DFT results

| Crystal | Space group | System | Method | Remark | Result |
|---|---|---|---|---|---|
| amorphous HfO₂ film on amorphous InGa₃Zn₂O₈ | - | O vacancy with added 2 F (charge 0; 1.4 Å into the amorphous InGa3Zn2O8 from the interface; nearest its centre are F at 1.1 Å, F at 1.5 Å and Ga at 2.0 Å) in a stack | PBEsol on HSE06 geometries | atoms' shifts narrowly missed their lab check; one small model of the interface; includes a wider rearrangement of the stack | initial-state Ga 2p binding-energy shift caused by the defect (one atom 2.0 Å from the defect's centre) 0.22 eV; initial-state Hf 4f binding-energy shift caused by the defect (one atom 2.2 Å from the defect's centre) -0.50 eV; initial-state O 1s binding-energy shift caused by the defect (one atom 2.4 Å from the defect's centre) 0.20 eV; initial-state Ga 2p binding-energy shift caused by the defect (one atom 2.7 Å from the defect's centre) 0.14 eV; initial-state O 1s binding-energy shift caused by the defect (one atom 2.8 Å from the defect's centre) -0.48 eV; initial-state O 1s binding-energy shift caused by the defect (mean over 2 atoms 2.9 Å from the defect's centre) 0.16 eV |
| IrSi | Pnma | Geᵢ migration, axes b < a < c | optB86b-vdW on r2SCAN geometries | not checked against measurements; a lower, disordered structure isn't counted | migration barrier (along [010]) 0.96 eV; migration barrier (within the (100) plane) 1.46 eV; migration barrier (in all three dimensions) 1.61 eV; solution energy at the highest saddle (against bulk Ge) 3.29 eV; energy of the true interstitial above the lowest form, where it takes a host atom's site 0.62 eV; migration barrier as a true interstitial, never resting on a host atom's site 1.05 eV |
| O vacancy near the interface of orthorhombic HfO₂(100) on amorphous SiO₂ | - | 1.9 Å into the amorphous SiO2 from interface 1, total charge 0, reaction: Si-Si + H2 → Si-H + H-Si | r2SCAN + transition-state theory with a kT/h prefactor | one path at one site in one model; may include a change elsewhere in the stack; the products have a lower arrangement; not checked against measurements | log10 of the zero-point-corrected reverse rate per second (at 125 °C) -10.6; log10 of the zero-point-corrected reverse rate per second (at 400 °C) -0.7 |
| O vacancy with 2 Al substituting for 2 neighboring Hf near the a-HfO₂/a-In₂O₃ interface | - | 2.0 Å into the amorphous HfO2 from interface 1 | HSE06 | one site in one model; this method missed its lab check | isotropic O-17 hyperfine coupling of the atom with the most spin (charge state +1) -41.3 MHz |
| ordered Hf₀.₅Zr₀.₅O₂ | P2₁ | Coᵢ defect, an ordered alloy | HSE06 | a lower state may be missing; this method missed its lab check on levels | zero phonon line (electron capture at charge +2) 2.90 eV; relaxation energy (electron capture at charge +2) 0.95 eV; mean phonon energy (electron capture at charge +2) 63 meV; lower bound on the Huang Rhys factor (electron capture at charge +2) 14.9; classical barrier to nonradiative capture (electron capture at charge +2) 1.00 eV; emission peak if radiative (electron capture at charge +2) 1.95 eV |
| Zr(CH3)Cp2Cl adsorbed on Al-terminated D023-ZrAl3(110) | - | - | r2SCAN+rVV10//rev-vdW-DF2 | the same calculation in rev-vdW-DF2 missed its lab check | formation energy (against Zr(s), CH4(g), HCl(g) and H2(g)) 8.86 eV |
| rutile TiO2 with 1 Nd for Ti and 1 interstitial H in 16 formula units | - | lowest arrangement found, stress-free, space group P1, the ideal rutile cell's axes a ≤ b, single domain at 0 K and fixed strain | r2SCAN+rVV10 with PBEsol's Born charges and ε∞ | this method missed its lab check; the rutile cell is partly reconstructed; the rutile cell can't hold a distortion that may lower it; the cell is polar, so this may be a frozen ferroelectric's response; undoped rutile TiO2 comes out much too soft | mean static permittivity 151; static permittivity along a 119; static permittivity along b 137; static permittivity along c 197 |
| the aqueous cleavage of the Si-Si bond of SiF3-SiH2F (a cluster model of silicon) by water | - | 3 further explicit waters, in pure water, associative path | r2SCAN-D4/SMD//B3LYP-D4 | this method missed its lab check | Gibbs energy of the reactant complex relative to the separated reactants (25 °C) 0.6 kJ/mol; Gibbs energy of the first transition state relative to the separated reactants (Si-O forms and H transfer, 25 °C) 40.8 kJ/mol; Gibbs energy of the intermediate relative to the separated reactants (adduct, 25 °C) -5.7 kJ/mol; Gibbs energy of the second transition state relative to the separated reactants (Si-Si breaks and 3 H transfers, 25 °C) 77.9 kJ/mol; Gibbs energy of the product complex relative to the separated reactants (25 °C) -109.1 kJ/mol |
| alpha-quartz SiO₂ | - | Hf_Si–Zr_Si complex, charge -1, spin 1/2, about C1 symmetry, nucleus: Zr with 4 O at 1.97 to 2.00 Å, part of the defect and with the most spin | DD-PBE0 on HSE06 geometries | hardly checked against measurements for such a metal; a lower, rearranged state exists; the orbital term is left out, and may be large; the isotropic part lacks core polarization | axial ⁹¹Zr hyperfine coupling b (A∥ = a + 2b) -11.4 MHz |
| Os₂Al₃ | I4/mmm | unsupported (101) film with a thickness of 3.09 nm, made, 51 atomic layers, both faces Al-terminated and cut 0.59 Å above the next Al layer, 300 K, current along [010] | r2SCAN | not checked against measurements; magnetic here, unlike the bulk, perhaps spuriously; functionals differ widely on its moments | ballistic conductance per width 17.6 G₀/nm; ballistic conductance per cross-sectional area 0.441 ×10¹⁵ S/m²; ratio to the bulk's ballistic conductance per area 0.826; ratio to the bulk's conductivity (at the same constant relaxation time) 0.671; share of the ballistic conductance in the majority spin channel 53 % |
| SiH₄* → SiH₃* + H* on Ni/Si-terminated NiSi(111) with 0.6 iPr-dad per nm² | - | 1.54 nm² cell, iPr-dad: 1,4-diisopropyl-1,4-diazabutadiene | harmonic transition-state theory on RPBE//rev-vdW-DF2 | the reactant is unbound in this method, so this means little | log10 of the forward rate constant in s⁻¹ (200 °C) 7.7; log10 of the forward rate constant in s⁻¹ (300 °C) 8.2; log10 of the forward rate constant in s⁻¹ (400 °C) 8.5 |
| bare monoclinic HfO2(001) | - | surface O atom (bonded to 4 Hf; 2.8 Å below the adsorbate-free surface's top heavy atom) beside intact adsorbed CHF3, coverage 0.95 per nm² | PBEsol ΔSCF on r2SCAN+rVV10 geometries | its lab check passed, but had no case like this; the surface is metastable, as it has a lower form; a bond of the surface opens | core-level O 1s binding energy (from the vacuum level of the adsorbate-free surface, calibrated to one measured line) 536.19 eV; core-level O 1s binding-energy shift (relative to the substrate's own line) 0.01 eV |
| NiF₂(110) | - | reaction Ni* + 2 F* + HCOOH(g) → Ni vacancy + NiF(HCOO)(g) + HF(g) at a top Ni atom (originally bonded to 5 F), 1.20 nm² cell | ωB97M-V//r2SCAN+rVV10 | r2SCAN+rVV10 missed its lab check on which materials etch | overall reaction energy per atom removed 5.30 eV |
| wurtzite ZnS with Mg on 25% of the cation sites | - | stress-free, one quasi-random Zn36Mg12S48 cell, single domain | r2SCAN | not checked against measurements | piezoelectric constant e33 0.29 C/m²; piezoelectric constant e31 -0.18 C/m²; piezoelectric constant e15 -0.14 C/m²; piezoelectric constant e31,f of a clamped film -0.28 C/m² |
| unmodified iridium (111) | - | ordered monolayer of the carboxylic acid C7H6O2 (R-COOH → RCOO* + ½ H2, R = phenyl), 4.49 molecules per nm², 2 per cell | BEEF-vdW on rev-vdW-DF2 geometries | not checked against measurements | work function of the uncoated surface 5.72 eV |
| bixbyite In₂O₃ | Ia-3 | Ga_In–N_O complex, charge 0, spin 1/2, on the In site with 6 O at a mean 2.19 Å, about C1 symmetry, nucleus: In with 5 O at 2.10 to 2.22 Å and 1 N at 2.49 Å, 2.49 Å from the atom with the most spin | DD-PBE0 on HSE06 geometries | the isotropic part lacks core polarization | isotropic ¹¹⁵In hyperfine coupling a -197 MHz; axial ¹¹⁵In hyperfine coupling b (A∥ = a + 2b) 13.4 MHz |
| Ru/Ni(111) (single adatom, 1.5% biaxial compression) | - | - | RPBE | not checked against measurements | hopping diffusion barrier in the easiest direction 0.060 eV |
| Si₃H₈* dissociation to SiH₃SiH₂* and SiH₃* on the Si-terminated Mo₃Si(110) surface at a precoverage of 14.8 F nm⁻² | - | 1.35 nm² cell | optB88-vdW//rev-vdW-DF2 | the same calculation in rev-vdW-DF2 missed its lab check on clean surfaces' barriers; the layer has a lower arrangement that the search missed; the surface itself rearranges; counts from the reactant's rearranged layer; the top may be too high, as its layer is in a higher form than the reactant's; may include a further rebuilding of the surface; the barrier may be too low, as DFT didn't follow the whole path; an earlier saddle may be higher; it binds differently on the clean surface | energy of the transition state less that on the clean surface, both relative to the gas 4.16 eV |
| NbSi₂ | P6₂22 | vacancy-mediated tin diffusion, on Si's site, paired with a vacancy of Si | r2SCAN | this method missed its lab check | activation energy of diffusion at a fixed vacancy concentration 0.60 eV |
| monoclinic Ga₂O₃ | - | Ca_Ga–N_O complex, charge +3, spin 1/2, on the O site with 3 Ga at a mean 1.91 Å and the Ga site with 6 O at a mean 2.00 Å, about C1 symmetry, nucleus: O with 1 N at 1.36 Å and 2 Ga at 2.02 to 2.15 Å, 1.36 Å from the atom with the most spin | HSE06 | the sign means little, as η is near 1 | quadrupole coupling eQVzz/h of ¹⁷O -12.1 MHz; field-gradient asymmetry η 0.91 |
| zinc-blende GaAs | - | Zn_Ga–Liᵢ complex, charge 0, atom: Li with 4 As at 2.46 to 2.53 Å, 1 Zn at 2.79 Å and 5 Ga at 2.88 to 2.95 Å, part of the defect | HSE06 ΔSCF on r2SCAN geometries | such values missed their lab check, which had only other elements; one k-point can split like atoms by about 0.3 eV | core-level Li 1s binding-energy shift (relative to Li on Ga's site at charge -2) 2.77 eV |
| Al vacancy near the pseudomorphic Al₀.₂₅Ga₀.₇₅N/GaN(0001) interface | - | 1.6 Å into the Al0.25Ga0.75N from interface 1, the Ga face, (0001), of GaN against Al0.25Ga0.75N, at a site bonded to 4 N | HSE06 | one site in one model; this method missed its lab check | transition level above valence band of Al0.25Ga0.75N (-1/-2) 1.99 eV; transition level below conduction band of Al0.25Ga0.75N (-1/-2) 1.73 eV; transition level above valence band of GaN (-2/-3) 2.12 eV; transition level below conduction band of GaN (-2/-3) 1.09 eV; transition level above valence band of Al0.25Ga0.75N (-2/-3) 2.32 eV; transition level below conduction band of Al0.25Ga0.75N (-2/-3) 1.39 eV |
| Si replacing Ni at the coincidence-site interface joining the (110) face of NiAl to the N-terminated (000-1) face of wurtzite AlN | - | substituting for Ni 1.8 Å from the interface plane, one solute atom per 0.93 nm², matched at 8:11 surface cells, rotated by 12.4°, AlN strained by 3.7% and -2.7% | r2SCAN | not checked against measurements; an idealized interface, with no sites tried inside the AlN; the solute relaxes over 1 Å off that site | segregation energy from a substitutional site in bulk NiAl (negative if bound) -1.88 eV |
| polar orthorhombic (Pca21) Hf₀.₅Zr₀.₅O₂ with Sc on 12.5% of the cation sites and compensating vacancies on 3.12% of the O sites | - | (001) film at -2% biaxial strain, one quasi-random Hf14Zr14Sc4O62 cell, lowest unconstrained path found for polarization reversal in 32 formula units | PBEsol | not checked against measurements; the polar phase is strongly distorted | switching barrier 18.4 meV per formula unit |
| polar orthorhombic (Pca21) Hf₀.₅Zr₀.₅O₂ with Sr on 3.12% of the cation sites and compensating vacancies on 1.56% of the O sites | - | (001) film at +2% biaxial strain, one quasi-random Zr16Hf15SrO63 cell, uniform polarization reversal through the tetragonal structure | r2SCAN+rVV10 | not checked against measurements; the band's highest image may be no saddle; the tetragonal structure is no minimum here, so the path may pass by others | switching barrier 52.5 meV per formula unit |
| bare Ta(110) | - | surface Ta atom (bonded to 10 Ta, and to O of the adsorbate; 0.1 Å above the adsorbate-free surface's top heavy atom; one of 2 alike) beside intact adsorbed iPrOH, coverage 0.81 per nm² | r2SCAN+rVV10 | at best metastable, as a reacted form is lower | shortest bond length Ta-Ta 2.80 Å; longest bond length Ta-Ta 3.39 Å; bond length Ta-O (to the adsorbate) 2.36 Å |
| pristine AlN(10-10) | - | surface Al atom (bonded to 3 N, and to F of the adsorbate; 0.1 Å below the adsorbate-free surface's top heavy atom) beside reacted hexafluoroacetylacetone (enol) (split into C5H2F5O2 (on Al and N) and F (on Al)), coverage 1.08 per nm² | HSE06 ΔSCF on r2SCAN+rVV10 geometries | its lab check passed, but had no case like this; its calibration, in a metal, may not carry over; other products may be lower | core-level Al 2p3/2 binding energy (from the vacuum level of the adsorbate-free surface, calibrated to one measured line) 78.34 eV |
| a free-standing (001) film of 6 cation layers cut from polar orthorhombic (Pca21) Hf0.5Zr0.5O2 | - | polar axis c, Hf and Zr in alternate planes, 1×2 cell, with 2 × (OH⁻ added on the positive face and H⁺ added on the negative face), doped with 2 Sc for Hf and 1 O vacancy per 53 Å² cell, dopants in the outermost cation layer at the polarization's positive face | r2SCAN on r2SCAN+rVV10 geometries | not checked against measurements; includes a lasting rearrangement of the host | solution energy (taking up bixbyite Sc2O3 and giving off monoclinic HfO2) 0.033 eV per Sc |
| Si-Si bond oxidation by peracetic acid in water (Si cluster model Si(OH)₃-SiH₂OH) | - | 3 further explicit waters, etchant at 1 mol/L, multistep oxidation | ωB97M-V/SMD//B3LYP-D4 | this method missed its lab check | electronic energy of the reactant complex relative to the separated reactants -54.3 kJ/mol; electronic energy of the first transition state relative to the separated reactants (Si-O forms) 17.5 kJ/mol; electronic energy of the intermediate relative to the separated reactants (with the bond whole) -18.5 kJ/mol; electronic energy of the second transition state relative to the separated reactants (Si-O forms, Si-Si breaks and O-O breaks) 0.3 kJ/mol; electronic energy of the product complex relative to the separated reactants -654.1 kJ/mol |
| Mo₂C | Pbcn | bound F–vacancy pair, with the vacancy on the Mo site,, F next to 3 Mo and 1 C, including the vacancy's formation, F taken from HF with release of H2, removed Mo referred to the pure element | PBEsol on rescaled r2SCAN geometries | not checked against measurements | solution energy (without zero-point energy) 4.09 eV; solution energy (with zero-point energy from r2SCAN) 4.04 eV |
| TiO₂ | I4₁/amd | anatase structure, in tension along [001], other stresses relaxed | RPBE | past the first instability in r2SCAN | true tensile stress (at 17.5% tensile strain) 13.2 GPa; true tensile stress (at 20% tensile strain) 13.5 GPa; true tensile stress (at 22.5% tensile strain) 13.1 GPa |
| Ge(100)-(2×1), with one H on each dimer atom, after replacing 0.8 H per nm² by Br | - | 1.28 nm² cell | HSE06//r2SCAN+rVV10 | r2SCAN+rVV10 missed its lab check on level shifts | shift of the vacuum level from the unmodified surface (against the potential deep in the slab) 0.31 eV |